HSE06 run on near-interfacial O_i defect in an a-Al2O3/a-In3GaZn2O8 stack, position 2.3 Å into a-Al2O3 from interface 1, 2 O nearest neighbours at charge +2, 1 Al + 1 In + 1 Zn nearest neighbours at charge -2 (remark: one site in one model; a metastable level; its depth differs with its charge; this method missed its lab check; includes rebonding) finished: vertical transition level relative to the a-In3GaZn2O8 valence band maximum, q = -2 → -1 = 0.45 eV, lattice relaxation energy following the vertical -2 → -1 transition = 1.40 eV, mass-weighted structural difference between the equilibrium geometries in charge states -1 and -2 = 13.3 amu^½ Å